[rev-vdW-DF2] the reaction CHOH* → COH* + H* on Hf/N-terminated HfN(100) (remark: not checked against measurements): reaction energy (each species adsorbed separately) = 0.38 eV
[r2SCAN+rVV10//rev-vdW-DF2] reaction N2H4* → 2 NH2* on Rh(111) precovered with 1.9 (MeCp) per nm², 1.57 nm² cell (remark: not checked against measurements; the slab's lower magnetic state isn't used): reaction energy (each species adsorbed separately) = -1.49 eV
[RPBE//rev-vdW-DF2] reaction Al(CH3CH(CH2)CH3)(CH3O)* → Al(CH3CH(CH2)CH3)* + CH3O* on Al-terminated D023-ZrAl3(110) (remark: this method puts whole depositions too far uphill): reaction energy (each species adsorbed separately) = 0.14 eV
[r2SCAN+rVV10] α-cristobalite SiO2(101) slab with 4.9 single Si–OH groups per square nanometer of surface, reaction O-AlEt2* + H2O2 → O-AlEt(OOH)* + C2H6 (co-reactant's ligand exchange; following O-H* + AlEt3 → O-AlEt2* + C2H6; the grafted Al is bonded to one O and one OH of the surface), 1.63 nm² cell (remark: not checked against measurements): reaction energy (from the separated reactants to the separated products) = -1.47 eV, reaction energy (from the separated reactants to the separated products, at the best site found) = -1.94 eV, reaction energy (from the separated reactants to the adsorbed products, before desorption) = -1.39 eV
[rev-vdW-DF2] the reaction cyclo[CCCH2CH2CCHCH2CH2]* + O* → cyclo[CCCH2CH2CCCH2CH2]* + OH* on Ir(100) (remark: not checked against measurements): reaction energy (each species adsorbed separately) = -0.59 eV
[rev-vdW-DF2] H2(ads) → 2 H(ads) on the Ru(0001) surface with a preadsorbed Me-amd coverage of 3.1 nm⁻², 1.59 nm² cell, Me-amd: N,N'-dimethylacetamidinate (remark: not checked against measurements; an adsorbed state may be short-lived): reaction energy (each species adsorbed separately) = -0.81 eV
[r2SCAN+rVV10//rev-vdW-DF2] bond scission in adsorbed SiH2F yielding SiHF* + H* on the Ni/Si termination of NiSi(010) (Miller indices for b < a < c) (remark: not checked against measurements; a bond is so stretched that an adsorbate may be little more than its pieces): reaction energy (each species adsorbed separately) = -0.65 eV
[RPBE//rev-vdW-DF2] H loss from cyclo[C(CC)CCHCHCH]* to the surface, giving cyclo[C(CC)CCCHCH]* + H*, on Al/Ru-terminated RuAl(110) (remark: not checked against measurements): reaction energy (each species adsorbed separately) = 0.26 eV
[optB88-vdW//rev-vdW-DF2] ligand-loss step Al(dmap)(CH3)2* → Al(CH3)2* + dmap* on the Al-terminated (10-11) facet of Ni2Al3, dmap: 1-dimethylamino-2-propoxide (remark: this method puts whole depositions too far uphill): reaction energy (each species adsorbed separately) = -0.24 eV
[r2SCAN+rVV10//rev-vdW-DF2] reaction MoH2Cp2* + O* → MoH2(Cp)* + cyclo[CH(O)CHCHCHCH]* on Mo(110) (remark: this method puts whole depositions too far uphill; an adsorbate's ring lies on the surface, and has nearly left its metal): reaction energy (each species adsorbed separately) = 1.35 eV
[RPBE//rev-vdW-DF2] decomposition of surface-bound CH3CHCHC to surface-bound CH2CHCHC and hydrogen adatom on Pt(111) (remark: not checked against measurements): reaction energy (each species adsorbed separately) = 0.19 eV
[r2SCAN+rVV10//rev-vdW-DF2] SiIOH* → SiOH* + I* on the Mo/Si-terminated (110) surface of tetragonal MoSi2 (remark: not checked against measurements): reaction energy (each species adsorbed separately) = -0.26 eV
[r2SCAN+rVV10] amorphous Si3N4 substrate covered with NH2 at 4.3 per nm² and NH at 4.3 per nm², etch step (*N)3SiF + HF(g) → (*N)2SiF2 + *NH (HF breaking the Si-N back bond, with a neighbouring group of the surface as the proton's relay), at the Si that starts bonded to F at 1.60, N at 1.73, N at 1.76 and N at 1.78 Å, whose 1.78 Å bond breaks, 1.16 nm² cell (remark: not checked against measurements; its edge-sharing tetrahedra may be unusually reactive; one patch of a glass that a learned potential made; one site of one small amorphous model; the surface is metastable, as it has a lower form): reaction energy (from the separated reactants to the product) = -2.08 eV
[r2SCAN+rVV10//rev-vdW-DF2] surface Ti–N(CH3)2 bond scission, Ti(N(CH3)2)4* → Ti(N(CH3)2)3* + N(CH3)2*, on Si/Ti-terminated Ti5Si3(0001) (remark: this method puts whole depositions too far uphill; run without spin, with rev-vdW-DF2's change with spin added; the program warned about an electronic state): reaction energy (each species adsorbed separately) = -1.26 eV
[RPBE//rev-vdW-DF2] the reaction AlH2(EtCp)* → AlH(EtCp)* + H* on Al-terminated NiAl(100) (remark: this method puts whole depositions too far uphill; an adsorbate's ring lies on the surface, and has nearly left its metal): reaction energy (each species adsorbed separately) = -0.07 eV
[RPBE//r2SCAN+rVV10] Ta(110) with 0.8 F per nm² on its terrace, etch step *TaF3 + *F → TaF4(g) (the Ta is an adatom, and takes F from the terrace), 1.23 nm² cell (remark: not checked against measurements; its electronic state is in doubt): reaction energy (to the adsorbed products, before desorption) = -0.32 eV